DFT results

Q: What does r²SCAN give for AgCrZrSe4 (Imma)?
A: The ΔHf is -0.99 eV per atom.

Task: estimate the r2SCAN + SOC result for holes in Y2Ge2O7 (C2/m).
Answer: Seebeck coefficient S at T = 300 K and doping concentration 1e+18 cm⁻³ 712 μV K⁻¹, Seebeck coefficient S at T = 300 K and doping concentration 1e+19 cm⁻³ 514 μV K⁻¹, Seebeck coefficient S at T = 300 K and doping concentration 1e+20 cm⁻³ 319 μV K⁻¹ and Seebeck coefficient S at T = 300 K and doping concentration 1e+21 cm⁻³ 147 μV K⁻¹

Task: estimate the r²SCAN result for BaAl2P2 (P21/c).
Answer: √⟨u²⟩ per Cartesian component for Ba at 0 K 0.042 Å, √⟨u²⟩ per Cartesian component for Al at 0 K 0.053 Å and √⟨u²⟩ per Cartesian component for P at 0 K 0.052 Å

Q: What does r²SCAN give for PdIn6Ga2O8 (Fm-3m)?
A: The highest LO frequency of the IR-active modes is 571 cm-1.

Q: What does r2SCAN and PBEsol+U give for MnSc2Se2S2 (Cm)?
A: The highest longitudinal piezoelectric constant e is 0.15 C m⁻², the max. longitudinal piezo coefficient d is 2.6 pC/N, the maximum shear piezoelectric coefficient d is 5.2 pC/N, the absolute value of the hydrostatic piezoelectric charge coefficient is 0.9 pC/N, the maximum longitudinal piezoelectric voltage coefficient g33* is 15.7 mV m/N and the maximum piezoelectric coupling k² for the thickness mode is 0.1 %.

Task: estimate the r²SCAN result for Eu2GeS4 (P21/m) (remark: has imaginary modes; without LO-TO splitting).
Answer: highest phonon wavenumber at q = 0 (without LO–TO splitting) 409 cm-1

Task: estimate the r2SCAN + SOC result for valence-band holes in chalcopyrite zinc germanium arsenide (I-42d) (remark: The undoped crystal's own electrons and holes change the coefficient by 10 μV/K or more up to 10¹⁹ per cm³ at 900 K, and the second set's often at heavier doping and lower temperature too. Those values hang on the gap, and on giving electrons and holes the same relaxation time. r2SCAN usually makes a gap too narrow. HSE06 gives these bands a gap of 0.96 eV).
Answer: Seebeck coefficient S at T = 600 K and doping concentration 1e+18 cm⁻³ 529 μV K⁻¹, Seebeck coefficient S at T = 600 K and doping concentration 1e+19 cm⁻³ 343 μV K⁻¹, Seebeck coefficient S at T = 600 K and doping concentration 1e+20 cm⁻³ 177 μV K⁻¹ and Seebeck coefficient S at T = 600 K and doping concentration 1e+21 cm⁻³ 72 μV K⁻¹

Task: estimate the r2SCAN+U result for Mn3Cr2Si3O12 (Ia-3d) (at 600 K).
Answer: ω at 50% κph accumulation (100 nm grains) 68 cm-1 and ω at 90% κph accumulation (100 nm grains) 425 cm-1

Q: What does r²SCAN give for Sc3Te2S2 (C2/m) (temp. 600 K)?
A: The phonon frequency at which cumulative κ_lat reaches 50% of the total is 55 cm-1 and the phonon frequency at which cumulative κ_lat reaches 90% of the total is 115 cm-1.

Task: estimate the r2SCAN+rVV10 result for In2PaBr6 (P21/c).
Answer: phonon cut-off frequency ν_max 202 cm-1, highest longitudinal-optic mode frequency at the Brillouin zone centre 202 cm-1, average phonon frequency 80 cm-1, Debye characteristic temperature from the first moment of the phonon spectrum 154 K, widest phononic band gap 55 cm-1 and vibrational zero-point energy 15.0 meV atom⁻¹

Task: estimate the r2SCAN+rVV10 result for BaYCuTe3 (Cmcm) (temp. 300 K).
Answer: a-axis lattice thermal conductivity 2.5 W/m-K, κph ∥ b 1.1 W/m-K and κL along c 1.3 W/m-K

Task: estimate the r²SCAN result for ZrSnO4 (Cmmm) (temp. 300 K).
Answer: size of cubic forces relative to harmonic forces in per cent for classical thermal motion 13, percentage of the inverse lifetime of heat-carrying phonons due to four-phonon collisions 4 and percentage of κ_lat carried by phonon coherences 1

Q: What does r²SCAN give for BaCuP (P-6m2) (temp. 600 K)?
A: The ω at 50% κph accumulation (100 nm grains) is 63 cm-1 and the ω at 90% κph accumulation (100 nm grains) is 119 cm-1.

Q: What does r2SCAN + SOC give for LaMoN3 (R3c) (remark: The undoped crystal's own electrons and holes change the coefficient by 10 μV/K or more up to 10¹⁸ per cm³ at 900 K, and the second set's often at heavier doping and lower temperature too. Those values hang on the gap, and on giving electrons and holes the same relaxation time. r2SCAN usually makes a gap too narrow. HSE06 gives these bands a gap of 1.91 eV)?
A: The number density of carriers of each sign without doping at 900 K is 1.2e+17 cm^-3.

Task: estimate the r2SCAN+U result for lanthanum iron borate (LaFe3(BO3)4) (R32) (temp. 600 K).
Answer: median mean free path Λ of thermal energy carriers 4.0 nm, median speed of heat-carrying phonons 2.7 km/s and median relaxation time of heat-carrying phonons 1.5 ps

Task: estimate the HSE06 + SOC result for electrons in ZnGeAsP (Cc).
Answer: Seebeck coefficient S at T = 600 K and doping concentration 1e+18 cm⁻³ -591 μV K⁻¹, Seebeck coefficient S at T = 600 K and doping concentration 1e+19 cm⁻³ -397 μV K⁻¹, Seebeck coefficient S at T = 600 K and doping concentration 1e+20 cm⁻³ -222 μV K⁻¹ and Seebeck coefficient S at T = 600 K and doping concentration 1e+21 cm⁻³ -95 μV K⁻¹